{"formula": "amorphous SiO2 with 4.1 OH per nm²", "case": "band of the bend of OH bonded to Si (the higher in wavenumber of 2 such; one mode per cell) at the reacting site before the step O-H* + HfCl4 → O-HfCl3* + HCl, 1.5 nm² cell", "xc": "PBEsol", "remark": "not checked against measurements; one small patch, and a learned potential made the glass; rough, from few k-points", "absolute IR intensity A per cell (E ∥ surface, both directions summed) [km/mol]": 180}